gas-phase protolysis InCp + HCOOH → In(HCOO) + CpH | r2SCAN-D4//ωB97X-D3(BJ) (remark: the same calculation in ωB97M-V missed its lab check on activation energies) | enthalpy of the singlet transition state relative to the separated reactants at 298 K 28.0 kJ mol⁻¹
amorphous InGaZnO_x (In/Ga/Zn molar ratio 5/1/3), In atom (neighbours O at 2.15, 2.15, 2.17, 2.21, 2.22 and 2.44 Å; nearest metal In at 3.24 Å; 2.68 Å from the defect) at interstitial H (charge +1; as a hydroxyl; nearest metals Zn at 2.3 Å, In at 2.6 Å, In at 2.7 Å, In at 2.7 Å and Zn at 3.0 Å) | HSE06 on r2SCAN geometries (remark: such values missed their lab check, which had only other elements; a learned potential made the glass) | ¹¹⁵In NQCC (C_Q) 81 MHz | quadrupole asymmetry parameter η 0.33
gas-phase negative ion formation via e⁻ + ReOCl → ReCl + O⁻ | B2GP-PLYP-D3(BJ)//ωB97X-D3(BJ) (remark: not checked against measurements; a ground state's spin is unsure) | minimum energy thermochemically required for the reaction at 0 K 5.45 eV
α-cristobalite SiO2(101) with 4.9 single silanols per nm², C atom (in a molecule with no bond to the surface; bonded to 3 H and N; one of 8 alike) of intact adsorbed Sn(NMe2)4, coverage 0.61 per nm² | PBEsol ΔSCF on r2SCAN+rVV10 geometries (remark: not checked against measurements) | ΔEB(C 1s) vs. gas-phase Sn[N(CH3)2]4 (C bonded to 3 H and N) 0.69 eV
isolated system of one neutral fluorine atom and one neutral indium atom, zero of energy at infinitely separated atoms, lowest electronic state obtained | scalar-relativistic ωB97M-V (remark: not checked against measurements) | V(r = 0.5 Å) 884.7 eV | V(r = 0.6 Å) 493.6 eV | V(r = 0.7 Å) 290.0 eV | V(r = 0.8 Å) 177.4 eV | V(r = 0.9 Å) 111.9 eV | V(r = 1 Å) 71.15 eV
CdRuLa4 in F-43m, after r2SCAN structural relaxation | LAK | mean Fermi velocity vF 1.68 ×10⁵ m/s
a free-standing (10-10) film of 12 cation layers cut from α (corundum, R-3c) Al2O3, indexed on a 4.8 × 4.8 × 13.0 Å cell, with 3 HF taken up on each face per 62 Å² cell | r2SCAN+rVV10 (remark: not checked against measurements) | Δd_1,2/d_bulk (cation layers counted from the surface, average of both surfaces) 0.9 % | Δd_2,3/d_bulk (cation layers counted from the surface, average of both surfaces) 2.4 % | Δd_3,4/d_bulk (cation layers counted from the surface, average of both surfaces) -0.6 % | Δd_4,5/d_bulk (cation layers counted from the surface, average of both surfaces) 0.3 % | Δd_5,6/d_bulk (cation layers counted from the surface, average of both surfaces) -0.1 % | Δd_6,7/d_bulk (cation layers counted from the surface, average of both surfaces) 0.3 %
elementary step cyclo[CH(O)CHCHCHCH]* + O* -> cyclo[CCHCH(O)CHCH]* + OH* on the W(110) surface | RPBE//rev-vdW-DF2 | energy barrier measured from the isolated adsorbed reactants 1.70 eV
bixbyite In2O3(111) ALD starting surface with 3.4 bridging hydroxyls (OH) per nm², reaction O-H* + SiH(NMe2)3 → O-SiH(NMe2)2* + HNMe2 (first ligand exchange), lateral cell area of 1.78 nm² | r2SCAN+rVV10 | interatomic distance of the newly created Si-O bond in the reaction product 1.57 Å
a-TiO2 (4.1 OH/nm²), reaction O-H* + MoO2(acac)2 → O-MoO2(acac)* + Hacac (MoO2(acac)2 = bis(acetylacetonato)dioxomolybdenum), 1.46 nm² supercell, gas pressure 10 Pa | transition-state theory on HSE06-D3(BJ)//r2SCAN+rVV10 (remark: r2SCAN+rVV10 missed its lab check on sticking probabilities; a lower path may exist; a lower, reacted state exists; one patch of a glass that a learned potential made; the saddle may be that of another motion; with estimated vibrations) | activation energy of the reaction from the adsorbed state, from the local Arrhenius slope at 250 °C 0.85 eV | log k (base 10, k in s⁻¹) for the surface reaction from the adsorbed state at 250 °C 4.7 | lg(k_rev/s⁻¹), T = 250 °C 5.8 | log10 of the probability of reaction per gas-surface collision at 250 °C 0.0
isolated system of one neutral aluminum atom and one neutral tellurium atom, lowest electronic state found, classical scattering, repulsive part of the potential, vs. center-of-mass energy | scalar-relativistic LDA (remark: not checked against measurements) | MTCS at 100 eV 3.95 Å² | MTCS at 300 eV 2.35 Å² | MTCS at 1000 eV 1.21 Å² | MTCS at 3000 eV 0.569 Å²
gas-phase reaction MoCl5 + HF → MoFCl4 + HCl | transition-state theory on PBE0-D3(BJ) (remark: not checked against measurements; the barrier from the reactants' complex may be much higher) | log10 of the pseudo-first-order rate constant in s⁻¹ at 100 Pa of co-reactant and 200 °C 0.4 | log10 of the pseudo-first-order rate constant in s⁻¹ at 100 Pa of co-reactant and 300 °C 0.9 | log10 of the pseudo-first-order rate constant in s⁻¹ at 100 Pa of co-reactant and 400 °C 1.2
amorphous MoO3 with an OH density of 4.1 nm⁻², as a model of native Mo oxide, reaction O-[C3H9Si]* + Hf(NMe2)4 → O-Hf(NMe2)3* + [C3H9Si]NMe2 (Hf(NMe2)4 = tetrakis(dimethylamido)hafnium) at a full inhibitor layer of (dimethylamino)trimethylsilane (bound by SiMe3(NMe2) + H* → SiC3H9* + C2H7N; 2.7 per nm²), 1.46 nm² supercell, gas pressure 10 Pa | transition-state theory on HSE06-D3(BJ)//r2SCAN+rVV10 (remark: not checked against measurements; a structure isn't fully relaxed; from a constrained structure, not a true saddle; one patch of a glass that a learned potential made; with estimated vibrations) | log k (base 10, k in s⁻¹) for the surface reaction from the adsorbed state at 250 °C -12.9
Σ3 (112) symmetric tilt grain boundary about the [1-10] axis in CsCl-type NiAl, with Cl substituting for Al, 1.24 solute atoms/nm² | RPBE (remark: not checked against measurements) | E_seg (best site, relative to the matching site in bulk NiAl, negative if bound) -0.65 eV
Ru in P63/mmc, isobaric, 8 GPa hydrostatic pressure | DFT (PBEsol) | unit-cell parameter a 2.671 Å | lattice parameter c 4.219 Å
ZrSi2 in Cmcm, random distribution of zirconium vacancies, Zr-site fraction 35%, overall site fraction 11.8/100, no phonons, direction-averaged | PBEsol + Kubo-Greenwood (remark: not checked against measurements; many defects may have changed form on relaxing; a cell changed shape, which a film might not allow) | residual electrical resistivity 155 μΩ-cm | concentration-normalised residual resistivity of the defects 13 μΩ cm per % of sites